Computed values

Within SevenNet-0+D3(BJ) (machine-learned potential), AgIO3 (R3m) (remark: doubtful: the cell is unstable against strain in DFT) is found to have an elastic constant C11 of 13.16 GPa, an elastic constant C12 of 49.29 GPa, an elastic constant C13 of 9.23 GPa, an elastic constant C33 of 42.62 GPa and an elastic constant C44 of -7.39 GPa. the Pt-Cu-Al compound Pt2CuAl (#99) was studied in EAM (force field) (remark: doubtful: the cell is unstable against strain in DFT), where its elastic constant C11 equals 96.52 GPa, its elastic constant C12 equals 154.1 GPa, its elastic constant C13 equals 139.9 GPa, its elastic constant C33 equals 250.7 GPa and its elastic constant C44 equals 54.65 GPa. zinc lead mercury sulfide (ZnPb2HgS4) (#111) was studied in LDA (remark: doubtful: the cell is unstable against strain in DFT), where its elastic constant C11 equals 56.43 GPa, its elastic constant C12 equals 50.46 GPa, its elastic constant C13 equals 53.77 GPa, its elastic constant C33 equals 79.58 GPa and its elastic constant C44 equals -56.29 GPa. Within PBEsol, HgPbS2 (P-4m2) (remark: doubtful: the cell is unstable against strain in DFT) is found to have an elastic constant C11 of 60.64 GPa, an elastic constant C12 of 35.06 GPa, an elastic constant C13 of 44.95 GPa, an elastic constant C33 of 58.03 GPa and an elastic constant C44 of -36.44 GPa. the Mg-La-Y compound MgLa2Y (#123) was studied in PET-OMAD-S (machine-learned potential) (remark: doubtful: it relaxed to a cell whose proportions differ from the given one's by over 8%), where its elastic constant C11 equals 54.08 GPa, its elastic constant C12 equals 9.91 GPa, its elastic constant C13 equals 25.16 GPa, its elastic constant C33 equals 38.31 GPa and its elastic constant C44 equals 15.71 GPa. Within PBEsol, V2NiSi (P4/mmm) (remark: doubtful: the cell is unstable against strain in DFT) is found to have an elastic constant C11 of 223.5 GPa, an elastic constant C12 of 247.4 GPa, an elastic constant C13 of 166.4 GPa, an elastic constant C33 of 356.5 GPa and an elastic constant C44 of 129.2 GPa. Within MACE-MPA-0 (machine-learned potential), lead chromium fluoride (PbCrF6) (#166) is found to have an elastic constant C11 of 60.78 GPa, an elastic constant C12 of 75.43 GPa, an elastic constant C13 of 44.94 GPa, an elastic constant C33 of 81.63 GPa and an elastic constant C44 of 13.75 GPa. rock salt LaSb (#225) was studied in PET-OMAD-S (machine-learned potential), where its elastic constant C11 equals 127.1 GPa, its elastic constant C12 equals 24.67 GPa and its elastic constant C44 equals -2.45 GPa.